Simulation summary

r2SCAN gives a (110)-oriented surface of cubic LaP3N6 (space group Pa-3) an E_surf of 1.57 J m⁻². r2SCAN gives the (131) surface of ScHf2N (space group C2221) an E_surf of 1.79 J m⁻². r²SCAN+rVV10 predicts that a (110)-oriented surface of cubic aluminium antimonide (AlSb) (space group Pm-3n) has an E_surf of 0.45 J m⁻². r2SCAN gives a (101)-oriented surface of tetragonal SrGeN2 (space group I-42d) an E_surf of 1.36 J m⁻². r2SCAN gives the (010) surface of V2W (space group Fmmm) an E_surf of 2.96 J m⁻². r2SCAN predicts that a (101)-oriented surface of monoclinic CaTiTeO6 (space group P21/c) has an E_surf of 1.04 J m⁻². r2SCAN predicts that the (311) surface of Na2ZnF4 (space group Fd-3m) has an E_surf of 0.64 J m⁻². r2SCAN gives a (0001)-oriented surface of hexagonal ScWCN (space group P63mc) an E_surf of 3.13 J m⁻². r2SCAN gives a (112)-oriented surface of orthorhombic CdZn(NH2)F3 (space group Cmc21) an E_surf of 0.40 J m⁻². r2SCAN gives the (100) surface of SnNb8O21 (space group P2/c) an E_surf of 0.45 J m⁻². r2SCAN predicts that a (211)-oriented surface of cubic Co3CdN (space group Pm-3m) has an E_surf of 1.68 J m⁻². r2SCAN predicts that a (001)-oriented surface of tetragonal Li2Co3Al4 (space group I4/mmm) has an E_surf of 0.41 J m⁻². r²SCAN+rVV10 gives a (4-3-11)-oriented surface of rhombohedral LiAlZr6I12 (space group R-3) an E_surf of 0.32 J m⁻². r²SCAN+rVV10 gives a (0001)-oriented surface of rhombohedral LaMg3Sb3 (space group R-3) an E_surf of 0.76 J m⁻². r2SCAN predicts that a (213)-oriented surface of tetragonal Ti2Co2GeTe (space group I-42d) (nonmagnetic calculation) (remark: may be polar) has an E_surf of 1.96 J m⁻². r2SCAN predicts that a (010)-oriented surface of triclinic Cu5InSi2Se8 (space group P1) has an E_surf of 0.39 J m⁻².